When the (110) surface of Fe4IrAl5 (P4/mmm) (4.1 Å film) is calculated with HSE, the net spin moment is 1.1 μB per atom.